{"compound": "vacancy-ordered double perovskite Cs₂PbCl₆", "space_group": "Fm-3m", "system": "under 6 GPa pressure", "method": "PBE", "lattice constant a [Å]": 9.829, "theoretical density [g/cc]": 4.796, "mean nearest-neighbour (NN) spacing [Å]": 2.738, "shortest bond length from Cl to its first coordination sphere [Å]": 2.527, "longest Cl–X distance (X = first-shell neighbor) [Å]": 2.527, "volume strain εV [%]": -24.94, "experiment": "Cs2PbCl6 (K2PtCl6 type, Fm-3m) at ambient pressure: a = 10.42 Å"}
{"compound": "Ta₃SbS₁₀", "space_group": "P4mm", "method": "PBE", "mean density of states in a window of roughly ±0.4 eV centred on EF [states/eV per atom]": 0.290}
{"compound": "TaNb₂CN₂", "space_group": "Imm2", "system": "ε_biax = -3% in the (001) plane", "method": "MACE-MPA-0 (machine-learned potential)", "strain energy [meV/atom]": 30.87, "mean in-plane stress σ∥ (positive = tensile) [GPa]": -15.64}
{"compound": "Al₄SbAs₃", "space_group": "P-43m", "method": "MACE-MPA-0 (machine-learned potential)", "heat of formation [eV per atom]": -0.38}
{"compound": "CoZnSiO4", "space_group": "Imma", "system": "+2% biaxial strain in the (100) plane", "method": "rigid-ion Morse (force field)", "strain energy [meV/atom]": 8.376, "mean in-plane stress σ∥ (positive = tensile) [GPa]": 6.562}
{"compound": "NiCu₃", "space_group": "C2/m", "method": "PBE", "mean density of states in a window of roughly ±0.2 eV centred on EF [states/eV per atom]": 0.518, "Fermi-surface average of vF [10⁵ m/s]": 5.031}
{"compound": "In₃Al₂NP₄", "space_group": "R3m", "method": "PET-OMAD-S (machine-learned potential)", "volume [Å³/atom]": 21.2}
{"compound": "WMoO₅", "space_group": "I4mm", "method": "r²SCAN", "volume [Å³/atom]": 17.7}
{"compound": "Mg₂GeTiO₆", "space_group": "Cc", "method": "PBE", "heat of formation [eV per atom]": -2.52}
{"compound": "CsKSnCl₆", "space_group": "F-43m", "system": "[001] axis strained uniaxially by -0.8%", "method": "PBE", "calculated band gap [eV]": 2.47}
{"compound": "TaVCSi", "space_group": "R3m", "system": "+2.25% biaxial strain in the (0001) plane", "method": "MS2", "mean density of states in a window of roughly ±0.2 eV centred on EF [states/eV per atom]": 0.823, "Fermi-surface average of vF [10⁵ m/s]": 3.709}
{"compound": "Ge₂Bi₂Te₅", "space_group": "Cm", "system": "[010] axis strained uniaxially by -1%", "method": "PBEsol", "longest Te–X distance (X = first-shell neighbor) [Å]": 3.271, "average lateral strain [%]": 0.075}
{"compound": "YSc₂InN₄", "space_group": "P2/m", "method": "PBE", "bulk modulus [GPa]": 175}
{"compound": "TaSiC₂", "space_group": "P6₃mc", "system": "ε_biax = +1.5% in the (0001) plane", "method": "PBEsol", "out-of-plane strain normal to (0001) [%]": -0.807}
{"compound": "Sc2In2GaN5", "space_group": "R3m", "method": "PBEsol", "heat of formation [eV per atom]": -0.76}
{"compound": "Nb₂Mo₂Ge₃Si₅", "space_group": "Amm2", "method": "r²SCAN", "mean density of states in a window of roughly ±0.4 eV centred on EF [states/eV per atom]": 0.280}